formula & system & theory & remark & ETS − EIS without zero-point energy [eV] \\
\hline
Si migration toward the Al/Ru-terminated (110) face of RuAl from just beneath it & 1.3 Si atoms/nm², from the most stable site 2.15–4.3 Å below the surface to the most stable surface site & BEEF-vdW on rescaled rev-vdW-DF2 geometries & not checked against measurements; metastable, as a structure with a displaced host atom lies over 1 eV lower; the saddle leads to a state with a displaced host atom; not the effective barrier, as the route passes a lower minimum that would trap the atom & 0.10 \\
inward hopping of N atoms at the RhAl(110) surface with Al/Rh termination & 1.3 N nm⁻², initial state: lowest-energy site ≤ 2.15 Å deep, final state: lowest-energy site 2.15–4.3 Å deep & rev-vdW-DF2 & not checked against measurements; not the effective barrier, as the route passes a lower minimum that would trap the atom & 1.20 \\
N migration toward the Co/Si-terminated (100) face of CoSi from just beneath it & N_sub → N_ads between lowest-energy sites, starting depth ≤ 2.15 Å, weakest-bound of 8 adatoms per cell (10.3 nm⁻²), the rest coadsorbed & RPBE on rescaled rev-vdW-DF2 geometries & not checked against measurements; metastable, as a structure with a displaced host atom lies lower; a whole plane shifted sideways, so it may depend on the slab's size; the saddle leads to a state with a displaced host atom; not the effective barrier, as the route passes a lower minimum that would trap the atom & 0.46 \\
F out-diffusion at the Si-terminated C54-TiSi2(111) surface & axes a < b < c, 1.5 F atoms/nm², from its most stable site 2.15 to 4.3 Å deep to that up to 2.15 Å deep & rev-vdW-DF2 & not checked against measurements; the clean surface is partly reconstructed; a host atom moved far off its site; a lower route may have been missed; not the effective barrier, as the route passes a lower minimum that would trap the atom & 0.72 \\